According to B3LYP-D4/C-PCM, the second intermediate state on the reaction path for Y–O bond rupture by HF in water-solvated Y(OH)F(H2O)-OY(OH)2(H2O) (cluster model for Y2O3) (3 further explicit waters, etchant at 1 mol/L, a path on which the metal first binds the new group; at this point: with the bond whole and a new group other than water on the metal) has a Y-O distance (bond to the leaving group) of 2.560 Å. At the B3LYP-D4/C-PCM level, the fourth transition state in the aqueous cleavage of the Y-O bond of YCl2(H2O)-OY(OH)2(H2O) (a cluster model of Y2O3) by H2O2 (keeping its O-O bond) (3 further explicit waters, etchant at 1 mol/L, a path on which the metal first binds the new group; at this point: Y-O breaks) shows a Y-O distance (bond to the leaving group) of 3.231 Å and a magnitude of the imaginary frequency of 80 cm-1. According to PBE0-D3(BJ), gaseous Y(OH)3 has a Y-O distance (centre to ligand) of 2.023 Å, an intrinsic atomic orbital charge on the central Y of 1.48 e and a Bader charge on the central Y of 2.29 e. According to PBE0-D3(BJ), gaseous Y(tfac)3 (tfac: trifluoroacetylacetonato) has a Y-O distance (centre to ligand) of 2.247 Å, an intrinsic atomic orbital charge on the central Y of 1.47 e and a Bader charge on the central Y of 2.35 e. At the B3LYP-D4/C-PCM level, intermediate IM2 in the Y-O bond-breaking reaction of HF2⁻(aq) with the Y2O3 model cluster YCl2(H2O)-OY(OH)2(H2O) (3 further explicit waters, etchant at 1 mol/L, a path on which the metal first binds the new group; at this point: with the bond whole and a new group other than water on the metal) shows a Y-O distance (bond to the leaving group) of 2.263 Å. According to B3LYP-D4/C-PCM, transition state 1 of the YCl2(H2O)-OY(OH)2(H2O) + HF2⁻ reaction in water (Y–O scission, cluster model of Y2O3) (3 further explicit waters, etchant at 1 mol/L, a path on which the metal first binds the new group; at this point: Y-F forms) has a Y-O distance (bond to the leaving group) of 2.251 Å, a magnitude of the imaginary frequency of 119 cm-1, a Y-F distance (forming bond) of 3.014 Å and an angle between the forming bond and the bond to the leaving group of 72 degrees. According to B3LYP-D4/C-PCM, the first transition state in the aqueous cleavage of the Y-O bond of YF2(H2O)-OY(OH)2(H2O) (a cluster model of Y2O3) by HF2⁻ (3 further explicit waters, etchant at 1 mol/L, a path on which the metal first binds the new group; at this point: Y-F forms) has a Y-O distance (bond to the leaving group) of 2.282 Å, a magnitude of the imaginary frequency of 88 cm-1, a Y-F distance (forming bond) of 2.994 Å and an angle between the forming bond and the bond to the leaving group of 75 degrees. At the B3LYP-D4/C-PCM level, the Y2O3 model cluster Y(OH)F(H2O)-OY(OH)2(H2O) at the second transition state of its yttrium–oxygen bond scission by HF in aqueous medium (3 further explicit waters, etchant at 1 mol/L, a path on which the metal first binds the new group; at this point: 2 H transfers) shows a Y-O distance (bond to the leaving group) of 2.535 Å and a magnitude of the imaginary frequency of 849 cm-1. At the B3LYP-D4/C-PCM level, the third intermediate in the aqueous cleavage of the Y-O bond of YCl2(H2O)-OY(OH)2(H2O) (a cluster model of Y2O3) by HF2⁻ (3 further explicit waters, etchant at 1 mol/L, a path on which the metal first binds the new group; at this point: with the bond whole and a new group other than water on the metal) shows a Y-O distance (bond to the leaving group) of 2.505 Å. At the B3LYP-D4/C-PCM level, the first transition state in the aqueous cleavage of the Y-O bond of Y(OH)2(H2O)-OSi(OH)3 (a cluster model of a silicate of Y) by H2O2 (keeping its O-O bond) (3 further explicit waters, etchant at 1 mol/L, a path on which the metal first binds the new group; at this point: Y-O forms) shows a Y-O distance (bond to the leaving group) of 2.198 Å, a magnitude of the imaginary frequency of 107 cm-1, a Y-O distance (forming bond) of 3.130 Å and an angle between the forming bond and the bond to the leaving group of 88 degrees. At the B3LYP-D4/C-PCM level, the transition state in the aqueous cleavage of the Y-O bond of YCl2(H2O)-OY(OH)2(H2O) (a cluster model of Y2O3) by OH⁻ (3 further explicit waters, etchant at 1 mol/L, hydrolysis; at this point: Y-O breaks) shows a Y-O distance (bond to the leaving group) of 3.480 Å and a magnitude of the imaginary frequency of 67 cm-1. According to B3LYP-D4/C-PCM, the first transition state for Y-O bond cleavage by F⁻ in the Y2O3 cluster model Y(OH)F(H2O)-OY(OH)2(H2O) in water (3 further explicit waters, etchant at 1 mol/L, a path on which the metal first binds the new group; at this point: Y-F forms) has a Y-O distance (bond to the leaving group) of 2.221 Å, a magnitude of the imaginary frequency of 84 cm-1, a Y-F distance (forming bond) of 3.235 Å and an angle between the forming bond and the bond to the leaving group of 80 degrees. According to B3LYP-D4/C-PCM, the first transition state in the aqueous cleavage of the Y-O bond of Y(OH)2(H2O)-OSi(OH)3 (a cluster model of a silicate of Y) by H3PO4 (3 further explicit waters, etchant at 1 mol/L, a path on which the metal first binds the new group; at this point: Y-O forms) has a Y-O distance (bond to the leaving group) of 2.134 Å, a magnitude of the imaginary frequency of 82 cm-1, a Y-O distance (forming bond) of 3.110 Å and an angle between the forming bond and the bond to the leaving group of 85 degrees.